Compound, Space group, Case, Functional, Remark, Result
CuCo3Ni2S8, R3m, "neutral Cu-on-Co antisite, 28-atom cell", HSEsol, -, D(E) averaged from about 0.4 eV below to about 0.4 eV above EF 0.279 states/eV per atom
Zr4Sn2CN, P-3m1, "(11-20) surface, 6.6 Å film", r²SCAN+rVV10+SOC, -, calculated band gap Eg 0.00 eV
orthorhombic Sc₆Ag₅Cu, No. 71, "neutral silver-on-scandium antisite defect (AgSc) (next to 7 Ag, 1 Cu and 6 Sc), calculated in a cell of 24 atoms", DFT (r2SCAN), -, average nearest-neighbor outward relaxation at the defect site 0.029 Å; maximum host-atom displacement 0.220 Å
cubic Ba₂Ir₃O₉, No. 197, "substitutional nitrogen on the oxygen site (NO) (site 1 of 2), 1 out of 18", optPBE-vdW, -, D(E) averaged from about 0.4 eV below to about 0.4 eV above EF 0.566 states/eV per atom
tetragonal vanadium(III) oxyfluoride, No. 92, "(001) facet, 4.6 Å thick layer", HSE12, doubtful: this k-mesh is coarse for a metal, conduction band minimum below the vacuum level 2.56 eV
orthorhombic Hg₃STe₂, No. 36, "(010) facet, 11.5 Å thick layer", TASK, -, conduction band minimum below the vacuum level 4.25 eV
TcP3, Pnma, -, DFT (PBEsol), -, formation energy from the elements -0.54 eV/atom
tetragonal Ga₅PAs₄, No. 119, -, WC, -, directionally averaged hole effective mass (harmonic mean) 0.093 m0